Simulation summary

| Formula | Case | Theory | Remark | Quadrupole coupling C_Q of ¹¹⁵In [MHz] |
|---|---|---|---|---|
| a-In–Ga–Zn–O with cation ratio In:Ga:Zn = 1:3:6 | In atom (bonded to 5 O at 2.00 to 2.31 Å), melt-quench model no. 8, without defects | HSE06 on r²SCAN geometries | such values missed their lab check, which had only other elements; a learned potential made the glass | -403 |